DFT results

[r²SCAN+rVV10] C32H20Cl4Cu2N2O8 in C2/m, #12: mean Bader charge on nitrogen atoms = -1.30 e, mean Bader charge on hydrogen atoms = 0.10 e, mean Bader charge on copper atoms = 1.20 e, mean Bader charge on carbon atoms = 0.28 e, mean Bader charge on oxygen atoms = -1.21 e, mean Bader charge on chlorine atoms = -0.25 e
[r²SCAN+rVV10] C3H14N2O11S2U in P-1, #2: hole effective mass m_h* at 2° from [001] = 3.7 m_e, hole mass 12° off [110] = 40 m_e
[r²SCAN] Pd4Ni3Co in C2/m, #12: net magnetization = 0.8 μB per atom
[r²SCAN] NiSbP in P21/c, #14: imaginary part of the interband dielectric function at 3 eV = 21, imaginary part of the interband dielectric function at 5 eV = 8.1
[r²SCAN+rVV10] Sn3ZnSb4 in R3m, #160: imaginary part of the interband dielectric function at 3 eV = 18, imaginary part of the interband dielectric function at 5 eV = 8.2
[r²SCAN] AgRhSr in Imma, #74: C11 = 112 GPa, C12 = 57.4 GPa, C13 = 73.6 GPa, C22 = 139 GPa, C23 = 66.6 GPa, C33 = 113 GPa
[r²SCAN] TaPaNa2N4 in P2/m, #10: hole mass along the a-axis = 0.34 m_e, hole mass along the b-axis = 0.66 m_e, hole effective mass perpendicular to the ab plane = 5.6 m_e
[r²SCAN] IrRh4Ni5 in C2/m, #12: V/N = 12 Å^3/atom
[r²SCAN] Rh5BaSi3 in Cmcm, #63: σ_abs/V for a small spherical nanoparticle in water at λ = 400–700 nm = 18 μm²/μm³, σ_abs/V for a small spherical nanoparticle in water at λ = 700–1350 nm = 5.6 μm²/μm³
[r²SCAN+rVV10] Mg2ZnCl6 in P-31m: ΔE_hull = 9 meV atom⁻¹, cohesive energy E_c = 3.42 eV atom⁻¹, density ρ = 2.78 g/cm^3
[r²SCAN+rVV10] AuLiCsSb in R3m, #160: reflectivity at 450 nm = 40 %, reflectivity at 550 nm = 36 %, reflectivity at 633 nm = 34 %, reflectivity at 650 nm = 33 %
[r²SCAN] U4YbN5 in R-3m, #166: V/N = 15 Å^3/atom
[r²SCAN+rVV10] LuBiTe3 in R3m: m_e* (∥ ab) = 0.59 m_e, electron effective mass along c = 0.94 m_e
[r²SCAN] Cu2ZnO3 in Pmmn: C11 = 331 GPa, C12 = 110 GPa, C13 = 116 GPa, C22 = 149 GPa, C23 = 55.0 GPa, C33 = 105 GPa
[r²SCAN] Zn6Co6La in Immm, #71: K_0 = 117 GPa
[r²SCAN] Ti2Sr5N6 in P-1, #2: K_0 = 80 GPa